DFT results

HSE predicts that a Ga-for-Al substitution (Ga(Al)) in monoclinic aluminum niobate (space group C2/m, monoclinic) (25% Ga doping) has a theoretical maximum gap around the Fermi energy of 5.215 eV and a theoretical energy of the lowest unoccupied state relative to the highest occupied state of 5.215 eV.

DFT-LDA gives a neutral Sb vacancy (site 2 of 7) in GaAl6Sb7 (space group R3m) (42-atom cell, from the pure elements) (remark: doubtful: it includes the strain energy of another functional's geometry) an E_form of 3.86 eV.

HSE12 gives Sc3RhGa3Si2(10-10) (space group P-62m, hexagonal) (5.7 Å thin film) a theoretical band gap Eg of 0.00 eV.

WC gives Fe3CoNi6(010) (space group P2_1/m, monoclinic) (6.0 Å thin film) a DOS within ~0.2 eV of EF of 1.026 states/eV per atom, a spin polarization near the Fermi level of -70.94 % and a largest single-site spin moment (m_max) of 2.999 Bohr magnetons.

r²SCAN predicts that a neutral Se vacancy (site 2 of 3) in Pb4Sn2S3Se3 (space group Pmm2) (24-atom cell, from the pure elements) has an E_form of 2.26 eV.

rev-vdW-DF2 predicts that V7PbAl4C4 (space group P-6m2, hexagonal) (middle pair) (remark: doubtful: it includes the strain energy of another functional's geometry) has a binding energy Eb of the defect pair (negative for attraction) of 0.033 eV.

HSE12s predicts that a Zr-for-Ag substitution (Zr(Ag)) in chalcopyrite silver gallium telluride (1 out of 8) (remark: doubtful: the moment doesn't fit the electron count, so bands are partly filled on this k-mesh) has a theoretical maximum gap around the Fermi energy of 0.398 eV, a theoretical energy of the lowest unoccupied state relative to the highest occupied state of 0.000 eV, a total spin magnetic moment of the cell of 2.499 Bohr magnetons and a largest single-site spin moment (m_max) of 1.138 Bohr magnetons. In experiments on undoped AgGaTe2 (chalcopyrite, I-42d), the band gap is 1.32 eV (298 K, direct).

DFT-LDA predicts that B1 americium phosphide(001) (11.2 Å thin film) has a WF of 3.89 eV.

HSE predicts that a Pd-for-Ni substitution (Pd(Ni)) in VNi2Al (space group P4/mmm, tetragonal) (1 out of 16) has a DOS within ~0.4 eV of EF of 0.603 states/eV per atom.

r²SCAN predicts that orthorhombic MnCoSi has a magnetic moment of 1.32 μB/atom.

r²SCAN+SOC predicts that a Nb-for-Ga substitution (Nb(Ga)) in digallium pentatelluride (Ga2Te5) (space group I4/m, tetragonal) (25% Nb doping) has a theoretical energy of the lowest unoccupied state relative to the highest occupied state of 0.080 eV.

GGA-PBEsol gives Ta6AuSb (space group P-4m2, tetragonal) a DOS within ~0.4 eV of EF of 0.926 states/eV per atom.

optB88-vdW predicts that a Hg-for-Zn substitution (Hg(Zn)) in Hf4ZnGaN2 (space group P-6m2, hexagonal) (1 out of 4) has a DOS within ~0.4 eV of EF of 0.319 states/eV per atom.

HSE gives a neutral H interstitial (H(i)) in LaAu10Ag2 (space group P-1, triclinic) (pure-element reservoirs, 26-atom supercell) (remark: doubtful: it includes the strain energy of another functional's geometry) an E_form of 0.72 eV.

r²SCAN gives a Cu-for-Ti substitution (Cu(Ti)) (6-fold site) in 413 MAX phase Ti4AlN3 (12.5% Cu doping) an avg. dopant–NN distance (6 neighbors) of 2.335 angstrom and a ΔV_atom/V_atom of 2.748 %.

DFT-LDA gives K2OsO2F4 (space group C2/m) (remark: doubtful: it includes the strain energy of another functional's geometry) a formation energy of -2.23 eV atom⁻¹.

rVV10 gives a neutral In-on-Mg antisite defect (In(Mg)) in ordered MgIn0.5Ga0.5 (space group P4/mmm, tetragonal) (supercell size: 32 atoms) a DOS within ~0.4 eV of EF of 0.393 states/eV per atom.

r²SCAN gives a P-for-Se substitution (P(Se)) in FrScSe2 (space group P6_3/mmc, hexagonal) (1 out of 16) a total spin magnetic moment of the cell of 1 Bohr magnetons and a largest single-site spin moment (m_max) of 0.453 Bohr magnetons.

MS2 gives A15 W3Si a DOS within ~0.4 eV of EF of 0.421 states/eV per atom.

DFT-LDA predicts that the (111) surface of Ti6CSb2 (space group Fm-3m) (9.6 Å film) has a DOS within ~0.2 eV of EF of 1.218 states/eV per atom.

GAM predicts that H2V2O5(100) (space group C2/m, monoclinic) (17.9 Å thin film) (remark: doubtful: it includes the strain energy of another functional's geometry) has an E_surf of 0.13 J/m^2.

OFR2 gives Sr2Pd4InAs3 (space group C222) a DOS within ~0.4 eV of EF of 0.539 states/eV per atom.

r²SCAN+rVV10 gives a neutral Al-on-Fe antisite defect (Al(Fe)) (13-fold site) in Fe6Al2B (space group P-62m, hexagonal) (pure-element reservoirs, 27-atom supercell) an E_form of 0.32 eV.

GGA-PBEsol gives a Zn-for-Li substitution (Zn(Li)) in Li2LaAlO4 (space group I-42m, tetragonal) (1 out of 8) a ΔE_sub of 3.92 eV.

HSE predicts that a Hg-for-Ga substitution (Hg(Ga)) in Sc3NiGa2Al3 (space group P31m, trigonal) (1 out of 6) has a DOS within ~0.4 eV of EF of 0.240 states/eV per atom.

rVV10 gives a Bi-for-Te substitution (Bi(Te)) (site 2 of 3) in ordered TiS0.5Te1.5 (space group Pm, monoclinic) (1 out of 12) a DOS within ~0.4 eV of EF of 0.566 states/eV per atom.

r²SCAN predicts that Ta3ReSe8 (space group Imm2) has a DOS within ~0.4 eV of EF of 0.364 states/eV per atom.

r²SCAN gives FePtNi(100) (space group C2, monoclinic) (8.5 Å thin film) an E_surf of 1.96 J/m^2.

DFT-LDA predicts that Ca4Mg3(10-10) (space group R-3, rhombohedral) (8.6 Å thin film) has a DOS within ~0.2 eV of EF of 0.942 states/eV per atom.

r²SCAN+rVV10 gives the (100) surface of La3Ni2N3P2 (space group I4/mmm) (5.7 Å film) a DOS within ~0.2 eV of EF of 0.521 states/eV per atom.

GGA-PBEsol predicts that MgRhIn2(001) (space group Cmcm, orthorhombic) (16.8 Å thin film) has a DOS within ~0.2 eV of EF of 0.473 states/eV per atom.

MACE-MPA-0 (machine-learned potential) gives Pb3S2Te (space group C2/c, monoclinic) an incompressibility of 39 GPa.